DFT results

* C15 YIr2 in Fd-3m: PBEsol lattice constant a 7.495 Å, density 14.94 g/cm³, mean distance to the nearest neighbour 2.802 Å, mean distance from Ir to its 6 nearest neighbours 2.650 Å [experiment: a = 7.526 Å (MgCu2 type (C15))]